crystal  system  method  remark  result
Si-OH/Ge-H-terminated Si0.5Ge0.5(100), every dimer having OH on its Si and H on its Ge, on alternate sides of the row  tricarbonyl(trimethylenemethane)ruthenium adsorbed on a full inhibitor layer of (dimethylamino)trimethylsilane (bound by SiMe3(NMe2) + H* → SiC3H9* + C2H7N; 3.3 per nm²), supercell area of 1.22 nm²  HSE06-D3(BJ)//r²SCAN+rVV10  not checked against measurements; one random arrangement of the alloy  molecular E_ads, negative for exothermic adsorption -0.48 eV
amorphous HfO2 with 6.7 OH per nm²  reaction [C6H5O3P]H* + Hf(NMe2)4 → [C6H5O3P]Hf(NMe2)3* + HNMe2 (Hf(NMe2)4 = tetrakis(dimethylamido)hafnium) at a full inhibitor layer of phenylphosphonic acid (bound by PhPO3H2 + OH* → PC6H5O3* + H* + H2O; 3.3 per nm²), 1.19 nm² cell, gas at 10 Pa  transition-state theory on rev-vdW-DF2//r²SCAN+rVV10  not checked against measurements; from a constrained structure, not a true saddle; one patch of a glass that a learned potential made; the separated products may be too high; the top may be a constrained point on the way into the layer; with estimated vibrations  log10 of the net rate per site in s⁻¹ at 150 °C, for this reaction in the absence of competing ones -10.9; log10 of the net rate per site in s⁻¹ at 250 °C, for this reaction in the absence of competing ones -9.8; log10 of the net rate per site in s⁻¹ at 350 °C, for this reaction in the absence of competing ones -9.1
W (110), bare  tris(methylcyclopentadienyl)yttrium adsorbed on a full inhibitor layer of (dimethylamino)trimethylsilane (bound by SiMe3(NMe2) → SiC5H14N* + ½ H2; 2.0 per nm²), supercell area of 1.48 nm²  r²SCAN+rVV10  -  shortest distance from the molecule's Y to an inhibitor's C 2.95 Å; vertical distance of the precursor's Y above the undisturbed layer's highest heavy atom 2.2 Å; net Bader charge of the adsorbed molecule -0.01 e
β-Si3N4(0001) with 6.0 OH and 6.0 NH per nm², carrying the product of Mo(cht)(CO)3 → Mo(cht)(CO)2* + CO  reaction Mo(cht)(CO)2* + H2 → MoH(CO)2(cht·H)*, surface cell area 1.50 nm², p = 10 Pa  transition-state theory on optB88-vdW//r²SCAN+rVV10  not checked against measurements; an approximate top, which may be no true saddle; the precursor's own reaction is doubtful; the product can fall back, so it assumes a further step that takes 1 s; the slab has a lower form; with estimated vibrations  log10 of the net rate per site in s⁻¹ at 150 °C, for this reaction in the absence of competing ones -23.2; log10 of the net rate per site in s⁻¹ at 250 °C, for this reaction in the absence of competing ones -20.9; log10 of the net rate per site in s⁻¹ at 350 °C, for this reaction in the absence of competing ones -19.4; log10 of the net rate per site in s⁻¹ at 450 °C, for this reaction in the absence of competing ones -18.3
OH-terminated amorphous Al2O3 (7.2 OH nm⁻²)  MoO2Cl2 adsorbed on a full inhibitor layer of pinacolborane (bound by HBpin + H* → BC6H12O2* + H2; 2.7 per nm²), less one molecule per cell,, supercell area of 1.11 nm²  r²SCAN+rVV10  one patch of a glass that a learned potential made; the slab has a lower form  minimum Cl(molecule)–H(surface) distance 2.40 Å; minimum O(molecule)–H(surface) distance 2.01 Å; minimum Mo(molecule)–O(surface) distance 2.11 Å; vertical distance of the precursor's Mo above the undisturbed layer's highest heavy atom -2.0 Å; net Bader charge of the adsorbed molecule -0.15 e
distorted bare cubic TaN(100) surface  reaction Mo(C6H6)2 → C12H11Mo* + H* (by C-H scission, on the surface's metal atoms), supercell area of 1.54 nm²  rev-vdW-DF2//r²SCAN+rVV10  not checked against measurements; a structure isn't fully relaxed; its electronic state is in doubt; the ideal slab's distortion is peculiar to this cell  E(adsorbed products) − E(separated reactants), with the surface annealed -2.55 eV
Ir (111), bare  reaction Hf(NMe2)4 → C8H23HfN4* + H* (by C-H scission; Hf(NMe2)4 = tetrakis(dimethylamido)hafnium), supercell area of 1.02 nm²  r²SCAN+rVV10  not checked against measurements  E(adsorbed products) − E(separated reactants), with the surface annealed -4.52 eV
clean (001) surface of C54-type TiSi2  reaction Hf(NMe2)4 → C8H23HfN4* + H* (by C-H scission; Hf(NMe2)4 = tetrakis(dimethylamido)hafnium) at a full inhibitor layer of butylphosphonic acid (bound by BuPO3H2 → PC4H10O3* + H*; 3.8 per nm²), supercell area of 1.57 nm²  rev-vdW-DF2//r²SCAN+rVV10  not checked against measurements; an unconfirmed saddle; the slab has a lower form  reaction barrier from the adsorbed state 1.77 eV